With r²SCAN, we obtain for an O atom (bonded to 3 Ga; 3.68 Å from the defect) at interstitial H (charge +1; as a hydroxyl; nearest metals In at 2.5 Å, In at 2.7 Å, In at 2.7 Å, Zn at 2.7 Å and Ga at 2.7 Å) in amorphous phase of InGaZnO4 (3 K/ps quench) (remark: not checked against measurements; a learned potential made the glass; without the cell's charged background, about 0.2 eV higher per unit of positive charge; with the core hole its sign may differ) an initial-state O 1s core-level shift (CLS) from the mean O binding energy in the defect-free film of 0.92 eV and a ΔEB(O 1s, initial state) with respect to the same site in the defect-free cell of 0.10 eV.
With RPBE//rev-vdW-DF2, we obtain for PH* → H* + P* on Al/Co-terminated CoAl(110) (remark: the saddle is mainly another motion than the bond's breaking) a reaction barrier measured from the adsorbed reactant of 0.39 eV.
With PBEsol, we obtain for the band of the O-H stretch of weakly hydrogen-bonded OH bonded to Si (one mode per cell) at the reacting site after the step O-H* + GaMe3 → O-GaMe2* + CH4 on α-cristobalite SiO2(101) with 4.9 single silanols per nm² (1.6 nm² cell) (remark: the product may have lower forms) a ⟨d⟩ of the stretching bonds of 0.990 Å.
With ωB97M-V//ωB97X-D3(BJ), we obtain for the gas-phase dissociative ionization e⁻ + RhCp(C2Me2) → RhCp⁺ + MeC≡CMe + 2 e⁻ (C2Me2: 2-butyne) (remark: not checked against measurements) a thermochemical onset at 0 K of 8.86 eV.
With RPBE on r2SCAN+rVV10 geometries, we obtain for single V atom on freestanding pristine monolayer 1T-PtSe2 (remark: the same calculation in r2SCAN+rVV10 missed its lab check) a binding energy at the most stable site, relative to the free atom (positive = bound) of 3.97 eV and a transition-state energy relative to the isolated atom, for passage through the sheet of -2.19 eV.
Calculations on gaseous B(CH2SiMe3)Cl2 (name: dichloro(trimethylsilylmethyl)borane) with binary-encounter-Bethe (BEB) theory on Hartree-Fock orbitals with an ωB97M-V threshold (remark: not checked against measurements) yield a total ionisation cross section σ_ion for 100 eV electrons of 21.0 Å², a total ionisation cross section σ_ion for 200 eV electrons of 16.4 Å², a total ionisation cross section σ_ion for 500 eV electrons of 9.44 Å² and a total ionisation cross section σ_ion for 1000 eV electrons of 5.68 Å².
With RPBE//rev-vdW-DF2, we obtain for the reaction Me-amd* + N2H4* → HMe-amd* + NH2NH* on Ru(0001) (HMe-amd: N,N'-dimethylacetamidine, Me-amd: N,N'-dimethylacetamidinate) a reaction barrier referenced to the separately adsorbed reactants of 0.78 eV.
With r2SCAN (VASP), we obtain for Pb on Si's site at the quadruple Shockley stacking fault (4,4) on (0001) in SiC (space group P63mc) (4H polytype, Zhdanov numbers counted towards the Si face, charge 0, relative to its hexagonal site in the bulk) (remark: not checked against measurements) a site energy at 0.9 Å from the fault center toward the anion face (hexagonal stacking) of -0.006 eV, a relative energy of the site with local cubic stacking 1.6 Å from the fault midplane on the cation-face side of 0.081 eV, a site energy at 3.5 Å from the fault center toward the anion face (cubic stacking) of 0.055 eV, a relative energy of the site with local cubic stacking 4.1 Å from the fault midplane on the cation-face side of 0.050 eV and a site energy at 13.5 Å from the fault center toward the anion face (cubic stacking) of 0.092 eV.